O-site C near the a-Al₂O₃/a-InGaZnO₄ interface, 1.2 Å deep in a-InGaZnO₄, measured from interface 1 by TASK (remark: one site in one model; shallow levels aren't counted; includes a wider rearrangement of the stack; its depth differs with its charge) => most stable defect charge state with the Fermi energy at the amorphous InGaZnO₄ valence-band edge 6 e